First-principles data

Formula & Symmetry & System & Functional & Result \\
\hline
CaAs2O6 & P-31m & (0001) surface, ending in half a plane of Ca over 3 O, from the bulk band edges & HSE06 & ionization potential 5.72 eV \\
Ba2SrO3 & P-3m1 & (10-11) surface, ending in half a plane of O over Ba, O and Sr, from the bulk band edges & r²SCAN & ionization potential 3.60 eV \\
Ru2O5 & C2/c, #15 & (100) surface plane, a half-occupied layer of O termination above O and Ru & r²SCAN & tensile surface stress averaged over directions 0.4 N/m \\
SrAg2Te2 & P-3m1, #164 & (0001) surface plane, Ag termination above Te & r2SCAN+rVV10 & filled surface states above valence top 0.12 eV; tensile surface stress averaged over directions -0.8 N/m \\